DFT results

When Li2Mg2PdAuGa2 (P-4m2) is calculated with r²SCAN, the reflectivity for light of wavelength 450 nm is 25 %, the reflectivity for light of wavelength 550 nm is 71 %, the reflectivity for light of wavelength 633 nm is 86 % and the reflectivity for light of wavelength 650 nm is 87 %.

When niobium(IV) carbide (NbC) (P63/mmc) is calculated with r²SCAN, the unscreened intraband plasma energy is 3.91 eV, the minimum Drude plasma frequency over polarization directions is 3.66 eV, the first (lowest) plasmon energy is 23.88 eV, the plasmonic figure of merit −ε′/ε″ at 633 nm is 0.15, the fraction of incident sunlight absorbed by an opaque specimen is 41 % and the light transmittance τ_v of a 10 nm layer is 31 %.

We ran r²SCAN on Ba4La2Cu7O15 (Cmmm) and found that its ΔE_f is -1.95 eV per atom.

We ran r²SCAN on V2Fe4GeSi (P4/mmm) and found that its largest sphere-integrated spin magnetic moment is 1.64 Bohr magnetons and its energy of the lowest competing magnetic order relative to the lowest altermagnetic order is -78 meV per magnetic atom.